Within rev-vdW-DF2, Ir(hfac)(CO)2* → Ir(CF3C(O)CC(CF3)O)(CO)2* + H* on Ir(111) at 5.6 NH per nm² precoverage (1.61 nm² cell, hfac: hexafluoroacetylacetonate) (remark: this method missed its lab check on clean surfaces' barriers; the layer rearranges into a lower form than its reference; the layer has a lower arrangement that the search missed; the barrier may be too high, as the path starts above the reactants' lowest state; counts from the reactant's rearranged layer; the top may be too high, as its layer is in a higher form than the reactant's; the search may have missed a lower arrangement of the layer) is found to have an activation barrier from the adsorbed reactant of 1.97 eV.

the reaction AlI3* → AlI2* + I* on Al/Ni-terminated NiAl(110) precovered with 3.2 PF3 per nm² (0.94 nm² cell) was studied in RPBE//rev-vdW-DF2 (remark: it may split as it lands; the saddle has no imaginary mode on a rigid slab; the layer rearranges into a higher form than its reference, and a lower one may exist; an earlier saddle may be higher; the reactant is unbound in this method, so this means little), where its activation barrier from the adsorbed reactant equals 0.11 eV.

Within r2SCAN+rVV10//rev-vdW-DF2, Al(CH3)Cl2* dissociation to Al(CH3)Cl* + Cl* at the (100) surface of rhodium (remark: the same calculation in rev-vdW-DF2 missed its lab check) is found to have an activation barrier from the adsorbed reactant of 0.08 eV and an energy of the transition state relative to the gas-phase reactant of -2.66 eV.

Within optB88-vdW//rev-vdW-DF2, the reaction Al(C2H5)2(acac)* → Al(C2H5)(acac)* + C2H5* on Al/Cu-terminated η2-CuAl(001) (axes b < c < a) (acac: acetylacetonate) (remark: the same calculation in rev-vdW-DF2 missed its lab check; the saddle has no imaginary mode on a rigid slab) is found to have an activation barrier from the adsorbed reactant of 0.60 eV and an energy of the transition state relative to the gas-phase reactant of -1.91 eV.

Within rev-vdW-DF2, the step in which adsorbed cyclo[CH(SiI2)CHCHCHCH] gives up I to the Mo/Si-terminated MoSi2(110) surface of tetragonal MoSi2, leaving cyclo[CH(SiI)CHCHCHCH]* (remark: this method missed its lab check; the saddle has no imaginary mode on a rigid slab) is found to have an activation barrier from the adsorbed reactant of 0.48 eV.

Within RPBE//rev-vdW-DF2, the surface reaction Al(CH3CH(CH2)CH3)2F(ads) → Al(CH3CH(CH2)CH3)F(ads) + CH3CH(CH2)CH3(ads) on Ni2Al3(10-11) with Al termination is found to have an activation barrier from the adsorbed reactant of 0.46 eV and an energy of the transition state relative to the gas-phase reactant of -0.38 eV.

Within r2SCAN+rVV10//rev-vdW-DF2, the reaction AlCl3* → AlCl2* + Cl* on Al/Sc-terminated Al3Sc(111) precovered with 3.0 (Cp) per nm² (2.03 nm² cell) (remark: the same calculation in rev-vdW-DF2 missed its lab check on clean surfaces' barriers; the surface itself rearranges; the saddle has no imaginary mode on a rigid slab; may include a further rebuilding of the surface) is found to have an activation barrier from the adsorbed reactant of 0.38 eV.

*MoOI → *MoO + *I on Mo5Si3(110) (Si-terminated) was studied in RPBE//rev-vdW-DF2, where its activation barrier from the adsorbed reactant equals 1.18 eV.

Within r2SCAN+rVV10//rev-vdW-DF2, the reaction Ta(NH2)Cp2* → TaCp2(NH)* + H* on N-terminated ε-TaN(10-11) (remark: the same calculation in rev-vdW-DF2 missed its lab check) is found to have an activation barrier from the adsorbed reactant of 1.26 eV.

Within optB88-vdW//rev-vdW-DF2, bromine loss from adsorbed SiBr2Cl (SiBr2Cl* → SiBrCl* + Br*) on the Si/Ti-terminated C54-TiSi2(131) slab with bulk axes a < b < c (remark: the same calculation in rev-vdW-DF2 missed its lab check; the saddle is mainly another motion than the bond's breaking; further bonds break past the saddle) is found to have an activation barrier from the adsorbed reactant of 0.48 eV.

Within rev-vdW-DF2, (CH3)2NNH2* dissociation to CH3N(CH2)NH2* + H* on C6H6/Mo(110) with 1.7 C6H6 species/nm² (periodic surface cell of 1.75 square nanometres) (remark: this method missed its lab check on clean surfaces' barriers) is found to have an activation barrier from the adsorbed reactant of 0.36 eV.

Within RPBE//rev-vdW-DF2, the reaction AlH3(N(CH3)3)* → AlH2(N(CH3)3)* + H* on Ru(0001) precovered with 2.5 acac per nm² (1.59 nm² cell, acac: acetylacetonate) (remark: the top lies below the separated reactants or products) is found to have an activation barrier from the adsorbed reactant of -0.21 eV and an energy of the transition state relative to the gas-phase reactant of -1.81 eV.

decomposition of adsorbed Al(C2H5)F2 to adsorbed AlF2 and adsorbed C2H5 on Al/Ru-terminated RuAl(110) was studied in optB88-vdW//rev-vdW-DF2 (remark: the same calculation in rev-vdW-DF2 missed its lab check), where its activation barrier from the adsorbed reactant equals 0.03 eV and its energy of the transition state relative to the gas-phase reactant equals -1.76 eV.

Within rev-vdW-DF2, the NiSi(010) surface step CH3CH2CH2N(CH3)CH3(ad) → CH3CHCH2N(CH3)CH3(ad) + H(ad) (Ni/Si-terminated, cell edges b < a < c) (remark: this method missed its lab check) is found to have an activation barrier from the adsorbed reactant of 0.94 eV and an energy of the transition state relative to the gas-phase reactant of -0.34 eV.

Within rev-vdW-DF2, the reaction Si2Cl6* → 2 SiCl3* on Si-terminated IrSi(011) (axes b < a < c) precovered with 5.1 F per nm² (1.57 nm² cell) (remark: this method missed its lab check on clean surfaces' barriers; only an estimate, as no saddle converged) is found to have an activation barrier from the adsorbed reactant of 2.46 eV and an energy of the transition state relative to the gas-phase reactant of 1.93 eV.

splitting of Hf(CH2)* into Hf* and CH2* on Si-terminated HfSi(210), indexed with b < c < a was studied in rev-vdW-DF2 (remark: this method missed its lab check), where its activation barrier from the adsorbed reactant equals 0.87 eV.

the reaction Al(N(CH3)2)3* → Al(N(CH3)2)2* + N(CH3)2* on Al-terminated θ-CuAl2(001) precovered with 3.3 (Cp) per nm² (periodic surface cell of 1.83 square nanometres) was studied in optB88-vdW//rev-vdW-DF2 (remark: the same calculation in rev-vdW-DF2 missed its lab check on clean surfaces' barriers; the surface itself rearranges; the layer rearranges into a higher form than its reference, and a lower one may exist; the search may have missed a lower arrangement of the layer), where its activation barrier from the adsorbed reactant equals 1.50 eV and its energy of the transition state relative to the gas-phase reactant equals 0.32 eV.

cleavage of SiHCl3* into SiCl3* + H* on a CoSi2(111) slab terminated by Si and pre-covered by 3.6 CO per nm² (periodic surface cell of 1.12 square nanometres) was studied in optB88-vdW//rev-vdW-DF2 (remark: the same calculation in rev-vdW-DF2 missed its lab check on clean surfaces' barriers), where its activation barrier from the adsorbed reactant equals 0.97 eV, its energy of the transition state relative to the gas-phase reactant equals 0.35 eV and its energy of the transition state less that on the clean surface, both relative to the gas equals 0.15 eV.

Within RPBE//rev-vdW-DF2, TaI5(ads) → TaI4(ads) + I(ads) on TaSi2(10-12) (Si termination, Cl precoverage 7.9 nm⁻²) (periodic surface cell of 1.53 square nanometres) (remark: the surface itself rearranges; the layer rearranges into a lower form than its reference; an adsorbed state may be short-lived; counts from the reactant's rearranged layer; the top may be too high, as its layer is in a higher form than the reactant's; may include a further rebuilding of the surface; only an estimate, as no saddle converged; the reactant is unbound in this method, so this means little) is found to have an activation barrier from the adsorbed reactant of 0.99 eV.

the formation of SiH3* and Cl* from SiH3Cl* on the Co/Si-terminated CoSi(100) slab at an initial coverage of 13.7 Si* per nm² (periodic surface cell of 1.17 square nanometres) was studied in rev-vdW-DF2 (remark: this method missed its lab check on clean surfaces' barriers), where its activation barrier from the adsorbed reactant equals 0.61 eV, its reverse activation barrier from the separately adsorbed products equals 1.72 eV and its energy of the transition state relative to the gas-phase reactant equals 0.25 eV.

Within rev-vdW-DF2, the dissociation step *SiCl2CH3 → *CH3 + *SiCl2 on the (110) facet of W (remark: this method missed its lab check; only an estimate, as no saddle converged; further bonds break past the saddle) is found to have an activation barrier from the adsorbed reactant of 1.04 eV.

Within rev-vdW-DF2, the reaction Ni(CH3N(CH3)CH2CHN(CH3)CH3)* → Ni* + CH3N(CH3)CH2CHN(CH3)CH3* on Ni(111) (remark: this method missed its lab check) is found to have an activation barrier from the adsorbed reactant of 0.94 eV.

the reaction MoO2Br2* → MoO2Br* + Br* on Si-terminated Mo3Si(110) precovered with 14.8 H per nm² (1.35 nm² cell) was studied in r2SCAN+rVV10//rev-vdW-DF2 (remark: the same calculation in rev-vdW-DF2 missed its lab check on clean surfaces' barriers; the layer rearranges into a higher form than its reference, and a lower one may exist; the barrier may be too high, as the path starts above the reactants' lowest state), where its activation barrier from the adsorbed reactant equals 1.42 eV.

the NH3* → NH2* + H* step on Al-terminated D0₂₃-ZrAl3(110) was studied in optB88-vdW//rev-vdW-DF2 (remark: the same calculation in rev-vdW-DF2 missed its lab check), where its activation barrier from the adsorbed reactant equals 1.00 eV and its energy of the transition state relative to the gas-phase reactant equals 0.08 eV.

Within RPBE//rev-vdW-DF2, the reaction SiH4* → SiH3* + H* on Ru/Si-terminated CsCl-type RuSi(110) precovered with 13.4 O per nm² (0.97 nm² cell) (remark: the surface itself rearranges; the layer rearranges into a lower form than its reference; it may split as it lands; the layer has a lower arrangement that the search missed; counts from the reactant's rearranged layer; the top may be too high, as its layer is in a higher form than the reactant's; may include a further rebuilding of the surface; DFT didn't follow the whole path; an earlier saddle may be higher; the reactant is unbound in this method, so this means little) is found to have an activation barrier from the adsorbed reactant of 0.97 eV.

the reaction H2* → 2 H* on Al-terminated γ-TiAl(110) precovered with 4.4 N(CH3)2 per nm² (periodic surface cell of 1.37 square nanometres) was studied in rev-vdW-DF2 (remark: this method missed its lab check on clean surfaces' barriers; the saddle is mainly another motion than the bond's breaking), where its activation barrier from the adsorbed reactant equals 0.61 eV, its reverse activation barrier from the separately adsorbed products equals 2.14 eV and its energy of the transition state relative to the gas-phase reactant equals 0.53 eV.

the surface step SiCl2OC(CH3)(CHC(CH3)(O))* → acac* + SiCl2* on the Sc/Si-terminated ScSi(010) surface (axes c < a < b) (acac: acetylacetonate) was studied in RPBE//rev-vdW-DF2 (remark: the barrier may be too low, as DFT didn't follow the whole path), where its activation barrier from the adsorbed reactant equals 0.71 eV.

Within RPBE//rev-vdW-DF2, the reaction Ti(N(CH3)2)2Cl2* → Ti(N(CH3)2)Cl2* + N(CH3)2* on Al-terminated Al3Ti(110) precovered with 7.1 CH3 per nm² (periodic surface cell of 1.4 square nanometres) (remark: an adsorbed state may be short-lived; the layer has a lower arrangement that the search missed; the layer rearranges into a higher form than its reference, and a lower one may exist; the search may have missed a lower arrangement of the layer; the layer is metastable; only an estimate, as no saddle converged; the reactant is unbound in this method, so this means little) is found to have an activation barrier from the adsorbed reactant of 5.39 eV.

Within r2SCAN+rVV10//rev-vdW-DF2, Hf(NH3)F* dissociation to Hf(NH3)* + F* on the HfN(100) surface exposing both Hf and N (remark: the same calculation in rev-vdW-DF2 missed its lab check) is found to have an activation barrier from the adsorbed reactant of 0.94 eV.

the reaction Rh(CH2CHCH2)(CO)2* → Rh(CH2CHCH2)(CO)* + CO* on Si-terminated MnP-type RhSi(011) (axes b < a < c) precovered with 3.8 N(CH3)2 per nm² (periodic surface cell of 1.58 square nanometres) was studied in optB88-vdW//rev-vdW-DF2 (remark: the same calculation in rev-vdW-DF2 missed its lab check on clean surfaces' barriers), where its activation barrier from the adsorbed reactant equals 0.81 eV and its energy of the transition state relative to the gas-phase reactant equals -1.33 eV.